Task: estimate the PBE+D3 result for the point defect Al_Zn in orthorhombic ordered Mg0.5Zn0.5S0.75Te0.25 (space group Amm2) (1/8 substitution) (remark: doubtful: it includes the strain energy of another functional's geometry).
Answer: substitution energy 0.66 eV

Task: estimate the PBE result for the point defect Mn_Ag in chalcopyrite GaAgSe2 (space group I-42d) (1/8 substitution).
Answer: substitution energy 0.46 eV

Task: estimate the PBEsol result for As substituting for Si (next to 4 Si) in Si3C (space group P-4m2) (under +1.2% of biaxial strain in the (001) plane, 1 in 24).
Answer: substitution energy -0.25 eV

Task: estimate the PBEsol result for the point defect P_Se (6-fold site) in a sheet of Bi2Sb2As2Se2Te7 (1/4 substitution) (remark: doubtful: it includes the strain energy of another functional's geometry).
Answer: substitution energy 1.39 eV

Task: estimate the PBE result for the point defect Se_P (next to 1 Al and 3 Ga) in monoclinic AlGa2P3 (space group Cm) (1/15 substitution).
Answer: substitution energy 0.77 eV

Task: estimate the MACE-MPA-0 (machine-learned potential) result for P substituting for As (next to 2 Al and 2 In) in In2AlAs3 (space group I-4m2) (1 in 15).
Answer: substitution energy -0.14 eV

Q: What does LDA give for Sb substituting for Te (site 2 of 3) in Ga4Te3Se (space group P3m1) (1 in 12) (remark: doubtful: it includes the strain energy of another functional's geometry)?
A: The substitution energy is 0.99 eV.

Q: What does PBE+D4 give for the point defect Br_Se (next to 3 Ga) in rhombohedral ordered In0.5Ga0.5Se (space group R3m) (ε_biaxial = +2%, strain plane (0001) in the ordered-cell basis, doping level 1/14) (remark: doubtful: it includes the strain energy of another functional's geometry)?
A: The substitution energy is 0.62 eV.

Q: What does vdW-DF give for the point defect C_B (next to 5 B and 1 P) in rhombohedral B6P (space group R-3m) (1/24 substitution) (remark: doubtful: it includes the strain energy of another functional's geometry)?
A: The substitution energy is 2.92 eV.

Q: What does PET-OMat-S (machine-learned potential) give for the point defect Au_Mg (next to 4 In and 8 Mg) in tetragonal InAgMg6 (space group P4/mmm) (1/24 substitution)?
A: The substitution energy is -0.78 eV.

Q: What does PBE give for the point defect P_Se in rhombohedral ordered CdS0.5Se0.5 (space group R3m) (1/7 substitution)?
A: The substitution energy is 2.12 eV.

Task: estimate the PBE+D3(BJ) result for the point defect C_N (site 2 of 2) in rhombohedral B3N2P (space group R32) (1/12 substitution).
Answer: substitution energy 2.89 eV